KCoSe2 (#160) by HSE06 -> m_e* 0.42 m_0
BaMgSe2 (#63) by PBEsol -> m_e* 0.44 m_0
MgCd5ZnTe7 (#160) by r2SCAN+rVV10 -> m_e* 0.12 m_0
AlPOTeSe2 (#1) by r2SCAN (remark: doubtful) -> m_e* 1.02 m_0
scandium orthotantalate (ScTaO4) (#119) by SCAN -> m_e* 0.52 m_0
Cs5AuS2Se (#123) by r2SCAN -> m_e* 0.46 m_0
Mg3AsClI2 (#6) by PBEsol -> m_e* 0.25 m_0
CsK2Co3Se6 (#12) by r2SCAN (remark: doubtful) -> m_e* 0.42 m_0
CsMgAuS2 (#67) by TASK -> m_e* 0.48 m_0
GaAlB2As2P2 (Pm) by r2SCAN -> m_e* 0.43 m_0
vacancy-ordered double perovskite cesium hexabromozirconate by mTASK (remark: doubtful) -> m_e* 2.22 m_0
KAlSe2 (#166) by SCAN -> m_e* 0.37 m_0